Simulation summary

Crystal  Symmetry  Case  Theory  Result
ScZrIrAg  F-43m  neutral Zr-on-Ag antisite defect (Zr_Ag), 32-atom supercell, elemental reference states  PET-OMAD-S (machine-learned potential)  E_form 0.55 eV
SrRh2SiAs  I4mm  neutral Si-on-Rh antisite, 25-atom cell  HISS  density of electronic states g(E) within roughly 0.4 eV on either side of the Fermi level 0.280 states/eV per atom